First-principles data

SG4 predicts that ScBiSb₂Se₆ (Cm, monoclinic) has an effective mass of electrons of 0.30 m₀.
PBEsol gives sodium lithium gold bromide (NaLiAu₂Br₄) (P2/m, monoclinic) an effective mass of electrons of 0.41 m₀.
PBEsol gives the Zr-Pt-Al-Bi compound Zr₂Pt₂AlBi (I4̄2d, tetragonal) an effective mass of electrons of 0.74 m₀.
rev-vdW-DF2 gives a 2D form of scandium(III) sulfide (P3̄m1, trigonal) (1 layer) an effective mass of electrons of 0.83 m₀.
LAK gives Li2SnS2Se (Cmc21) (remark: doubtful) an effective mass of electrons of 0.54 m₀.
r2SCAN predicts that YAgSTe (P2₁, monoclinic) has an effective mass of electrons of 0.46 m₀.
PBEsol gives Cd₃Zn₃TeS₃Se₂ (Cm, monoclinic) an effective mass of electrons of 0.09 m₀.
LDA predicts that strontium magnesium phosphide (Sr₂MgP₂) (Cmc2₁, orthorhombic) has an effective mass of electrons of 0.35 m₀.